First-principles data

| crystal | system | theory | remark | (0/-1) charge transition level above the VBM of Al0.25Ga0.75N [eV] | (-1/-2) charge transition level above the VBM of Al0.25Ga0.75N [eV] |
|---|---|---|---|---|---|
| H-decorated V_N near the interface between Si3N4 and the polar Al0.25Ga0.75N surfaces | in Al0.25Ga0.75N, 1.4 Å from the metal-polar Al0.25Ga0.75N(0001)/Si3N4 interface (no. 1) | HISS | one site in one model; one charge is only metastable; the same calculation in HSE06 missed its lab check | 4.71 | 5.08 |